Calculated properties

[r2SCAN meta-GGA] RbNa2Au3BiP (R3m): energy of formation = -0.4 eV per atom
[DFT (PBEsol)] orthorhombic Ga2AlPd3Gd3 (Amm2, #38), with the lattice vectors of Gd3Ni3AlGa2: mean distance to the nearest neighbour = 2.655 Å, mean distance from the Pd site to its 9 nearest neighbours = 2.732 Å
[DFT (PBEsol)] rhombohedral Zn2Lu3Y3N2 (R-3m, #166): energy of formation = -0.9 eV per atom
[rVV10] triclinic C18H22P2O4 (P-1, #2): volume = 10 Å³ per atom